With PBEsol ΔSCF on r2SCAN+rVV10 geometries, we obtain for a surface Mg atom (bonded to 3 O, and to F of the adsorbate; 0.6 Å above the adsorbate-free surface's top heavy atom) beside reacted F2 (split into 2 × F (on Mg)) on clean MgO(100) (adsorption density 0.71 nm⁻²) (remark: its lab check passed, but had no case like this; its calibration, in a metal, may not carry over; other products may be lower) a core-level Mg 2p3/2 binding energy (from the vacuum level of the adsorbate-free surface, calibrated to one measured line) of 54.21 eV.